When V_O near the interface of orthorhombic Hf0.5Zr0.5O2 with its (100) face on amorphous Al2O3 (0.1 Å into the orthorhombic Hf0.5Zr0.5O2 from interface 2, at a site bonded to 1 Al + 1 Hf + 1 Zr) is calculated with r²SCAN (remark: one site in one model; the same calculation in HSE06 missed its lab check), the Et − EV (+2/0, o-Hf0.5Zr0.5O2) is 3.50 eV. When interstitial H near the orthorhombic Hf0.5Zr0.5O2(100)/amorphous SiO2 interface (6.2 Å into the orthorhombic Hf0.5Zr0.5O2 from interface 2, bonded to 1 O at charge +1, bonded to 1 Hf + 1 Zr at charge -1) is calculated with HISS (remark: one site in one model; a metastable level in HSE06; the H stays a proton, with its electrons on the stack's own atoms; the same calculation in HSE06 missed its lab check), the Et − EV (0/-1, o-Hf0.5Zr0.5O2) is 3.05 eV.